Simulation summary

| crystal | case | theory | remark | result |
|---|---|---|---|---|
| W(110) (clean surface) | reaction [C4H9S]* + MoO2Br2 → Br* + [C4H9S]MoO2Br* at a full inhibitor layer of butanethiol (bound by BuSH → C4H9S* + ½ H2; 6.1 per nm²), less one molecule per cell,, A = 1.48 nm² per cell | rev-vdW-DF2//r2SCAN+rVV10 | not checked against measurements; the reference layer relaxed to a lower form; the top may be a constrained point on the way into the layer | transition-state energy (relative to the separated reactants) -0.17 eV |
| Si0.5Ge0.5(100)-(2×1), with one H on each dimer atom | reaction Ge-H* + GeCl4 → Ge-Cl* + GeHCl3, 1.22 nm² cell | optB88-vdW//r2SCAN+rVV10 | not checked against measurements; one random arrangement of the alloy | reaction energy (from the separated reactants to the adsorbed products) -0.73 eV; reaction energy (from the separated reactants to the separated products) -0.33 eV; desorption energy of the gaseous product 0.39 eV |
| bare TiN(100) | reaction C4H10O3P* + H2O → BuPO3H2 + OH* at a full inhibitor layer of butylphosphonic acid (bound by BuPO3H2 → PC4H10O3* + ½ H2; 5.6 per nm²), 1.78 nm² cell, gas at 10 Pa | transition-state theory on r2SCAN+rVV10 | this method missed its lab check on layers' densities and losses; a higher saddle may lie on the way | log10 of the reverse rate constant in s⁻¹ (250 °C) 9.1; log10 of the reaction probability per collision (250 °C) -18.3 |
| Cu(111) (clean surface) | reaction C3H7O* → C3H6O + H* at a full inhibitor layer of isopropanol (bound by iPrOH → C3H7O* + ½ H2; 3.4 per nm²), A = 1.48 nm² per cell | rev-vdW-DF2//r2SCAN+rVV10 | r2SCAN+rVV10 missed its lab check on layers' densities and losses | activation barrier 1.12 eV; reaction energy (to the adsorbed products) 0.48 eV; reaction energy (to the separated products) 0.87 eV; desorption energy of the gaseous product 0.38 eV |
| Mo(110), with half a layer of O in threefold hollows (2×1) | reaction Hf(NMe2)4 → C8H23HfN4* + H* (by C-H scission, on the surface's metal atoms; Hf(NMe2)4 = tetrakis(dimethylamido)hafnium) at a full inhibitor layer of aniline (bound by aniline → C6H6N* + ½ H2; 3.9 per nm²), less one molecule per cell,, 1.82 nm² cell, gas at 10 Pa | transition-state theory on optB88-vdW//r2SCAN+rVV10 | not checked against measurements; with estimated vibrations | Arrhenius activation energy of the reaction from the adsorbed state (250 °C) 0.58 eV; log10 of the rate constant of the reaction from the adsorbed state in s⁻¹ (250 °C) 2.2; log10 of the reverse rate constant in s⁻¹ (250 °C) 10.0; log10 of the reaction probability per collision (250 °C) -7.2 |
| β-Si₃N₄(0001) (surface coverage per nm²: 6.0 Cl, 6.0 NH) | reaction N-H* + RuCp2 → N-Ru(C5H5)* + CpH (RuCp2 = bis(cyclopentadienyl)ruthenium), A = 1.50 nm² per cell | optB88-vdW//r2SCAN+rVV10 | r2SCAN+rVV10 missed its lab check on barriers; a higher saddle may lie on the way | activation barrier (from the adsorbed state) 4.67 eV; transition-state energy (relative to the separated reactants) 4.11 eV |
| amorphous HfO₂ with 6.7 OH/nm² | reaction O-H* + HfCl4 → O-HfCl3* + HCl at a full inhibitor layer of FC6H4NH2 (bound by FC6H4NH2 + OH* → C6H5NF* + H2O; 3.3 per nm²), less one molecule per cell,, 1.19 nm² periodic slab, gas held at 10 Pa | transition-state theory on r2SCAN+rVV10 | not checked against measurements; one patch of a glass that a learned potential made; with estimated vibrations | Arrhenius activation energy of the reaction from the adsorbed state (250 °C) 1.72 eV; log10 of the prefactor of the reaction from the adsorbed state in s⁻¹ (250 °C) 13.1; log10 of the rate constant of the reaction from the adsorbed state in s⁻¹ (250 °C) -3.5; log10 of the reverse rate constant in s⁻¹ (250 °C) 8.2; log10 of the reaction probability per collision (250 °C) 0.0 |
| amorphous TiO2 with 4.1 OH per nm², carrying the product of O-H* + Mo(NMe2)4 → O-Mo(NMe2)3* + HNMe2 | H2 adsorbed, 1.46 nm² cell | transition-state theory on HSE06-D3(BJ)//r2SCAN+rVV10 | not checked against measurements; one patch of a glass that a learned potential made; the precursor's own reaction is doubtful | log10 of the rate constant of molecular desorption in s⁻¹ (150 °C) 12.6; log10 of the rate constant of molecular desorption in s⁻¹ (250 °C) 12.6; log10 of the rate constant of molecular desorption in s⁻¹ (350 °C) 12.6; log10 of the rate constant of molecular desorption in s⁻¹ (450 °C) 12.5 |
| Ru(0001) (clean surface) | reaction MeSO3H → O3SMe* + H* (by O-H scission; MeSO3H = methanesulfonic acid), A = 1.01 nm² per cell | rev-vdW-DF2//r2SCAN+rVV10 | r2SCAN+rVV10 missed its lab check on barriers; a lower, reacted state exists | activation barrier (from the adsorbed state) 0.08 eV |
| amorphous SiO₂ with 4.1 OH/nm² | bis(ethylcyclopentadienyl)ruthenium adsorbed on a full inhibitor layer of (dimethylamino)dimethyl(octyl)silane (bound by SiMe2(nOct)(NMe2) + H* → SiC10H23* + C2H7N; 2.8 per nm²), A = 1.45 nm² per cell | HSE06-D3(BJ)//r2SCAN+rVV10 | not checked against measurements; one patch of a glass that a learned potential made; the slab has a lower form | molecular adsorption energy (negative if bound) -1.08 eV |
| Co(0001) (clean surface) | reaction Mo(cht)(CO)3 → Mo(cht)(CO)2* + CO* (Mo(cht)(CO)3 = tricarbonyl(cycloheptatriene)molybdenum), A = 0.84 nm² per cell | r2SCAN+rVV10 | this method missed its lab check on barriers | activation barrier (from the adsorbed state) 0.16 eV; transition-state energy (relative to the separated reactants) -2.72 eV |
| amorphous Al₂O₃ with 7.2 OH/nm² | WOCl4 adsorbed on a full inhibitor layer of (dimethylamino)trimethylsilane (bound by SiMe3(NMe2) + H* → SiC3H9* + C2H7N; 2.7 per nm²), less one molecule per cell,, A = 1.11 nm² per cell | optB88-vdW//r2SCAN+rVV10 | not checked against measurements; one patch of a glass that a learned potential made; the adsorbed precursor has a lower state, perhaps behind a barrier; the slab has a lower form | molecular adsorption energy (negative if bound) -1.45 eV |
| clean RuO₂ (110) facet | reaction HfCl4 → HfCl3* + Cl* at a full inhibitor layer of aniline (bound by aniline → C6H6N* + H*; 1.7 per nm²), 1.18 nm² periodic slab, gas held at 10 Pa | transition-state theory on r2SCAN+rVV10 | not checked against measurements; an unconfirmed saddle; r2SCAN+rVV10's magnetism here may be an artefact; the inhibitors move aside, over an unknown barrier; the product can fall back, so it assumes a further step that takes 1 s; with estimated vibrations | log10 of the net rate per site in s⁻¹, ignoring competing reactions (150 °C) -1.1; log10 of the net rate per site in s⁻¹, ignoring competing reactions (250 °C) -0.9; log10 of the net rate per site in s⁻¹, ignoring competing reactions (350 °C) -0.7 |
| TiN(111) with a full O layer on the sites of the next N layer and one third of the O terminated by H, versus amorphous SiO₂ (4.1 OH/nm²) | initial uptake of bis(tert-butylimido)bis(dimethylamido)molybdenum with no inhibitor, precursor pressure of 10 Pa | transition-state theory on optB88-vdW//r2SCAN+rVV10 (no better than guessing on published processes) | r2SCAN+rVV10 missed its lab check on sticking probabilities; first steps on ideal surfaces, not a film's selectivity; one patch of a glass that a learned potential made; the slab has a lower form; this approach missed its lab check on selectivity; uptake on SiO2 may be too high; uptake on oxidised TiN may be too high | log10 of the uptake rate on oxidised TiN over that on SiO2 (150 °C) 0.0; log10 of the uptake rate on oxidised TiN over that on SiO2 (250 °C) 0.0; log10 of the uptake rate on oxidised TiN over that on SiO2 (350 °C) 0.0 |
| bare NiSi(010) slab cut from the Pnma cell with b as its shortest edge | reaction Ru(EtCp)2 → Ru(EtCp)* + EtCp* (Ru(EtCp)2 = bis(ethylcyclopentadienyl)ruthenium) at a full inhibitor layer of aniline (bound by aniline → C6H6N* + H*; 2.7 per nm²), less one molecule per cell,, A = 1.13 nm² per cell | rev-vdW-DF2//r2SCAN+rVV10 | not checked against measurements; the slab has a lower form | reaction energy (from the separated reactants to the adsorbed products) -1.36 eV |
| Si(100)-(2×1), with one H on each dimer atom | reaction C4H10O3P* + H2 → BuPO3H2 + H* at a full inhibitor layer of butylphosphonic acid (bound by BuPO3H2 + H* → PC4H10O3* + H2; 5.1 per nm²), 1.18 nm² cell, gas at 10 Pa | transition-state theory on r2SCAN+rVV10 | this method missed its lab check on layers' densities and losses; an upper limit; from a constrained structure, not a true saddle; with estimated vibrations | Arrhenius activation energy of the reaction from the adsorbed state (250 °C) 2.66 eV; log10 of the prefactor of the reaction from the adsorbed state in s⁻¹ (250 °C) 10.9; log10 of the rate constant of the reaction from the adsorbed state in s⁻¹ (250 °C) -14.7; log10 of the reaction probability per collision (250 °C) -27.1 |
| hydroxylated monoclinic ZrO2(-111), with 4.5 bridging OH per nm², carrying the product of O-H* + MoOCl4 → O-MoOCl3* + HCl | reaction MoOCl3* + H2 → MoHCl3(OH)*, 1.33 nm² cell, gas at 10 Pa | transition-state theory on ωB97M-V//r2SCAN+rVV10 | not checked against measurements; with estimated vibrations | log10 of the rate constant of the reaction from the adsorbed state in s⁻¹ (250 °C) -8.8 |
| amorphous WO3 with 4.1 OH per nm² (a model of tungsten's native oxide) | reaction O-H* + MoO2Cl2 → O-MoO2Cl* + HCl at a full inhibitor layer of butylphosphonic acid (bound by BuPO3H2 + OH* → PC4H10O3* + H2O; 1.4 per nm²), 1.46 nm² cell, gas at 10 Pa | transition-state theory on ωB97M-V//r2SCAN+rVV10 | not checked against measurements; an unconfirmed saddle; one patch of a glass that a learned potential made; with estimated vibrations | log10 of the net rate per site in s⁻¹, ignoring competing reactions (250 °C) -0.2; log10 of the net rate per site in s⁻¹, ignoring competing reactions (400 °C) -0.4; log10 of the net rate per site in s⁻¹, ignoring competing reactions (550 °C) -0.5 |
| amorphous MoO3 with 4.1 OH per nm² (a model of molybdenum's native oxide), carrying the product of O-H* + Ru(acac)3 → O-Ru(acac)2* + Hacac | reaction Ru(acac)2* + H2 → RuH(acac)* + Hacac, A = 1.46 nm² per cell | r2SCAN+rVV10 | one patch of a glass that a learned potential made; the precursor's own reaction is doubtful | length of the new Ru-H bond in the product 1.59 Å |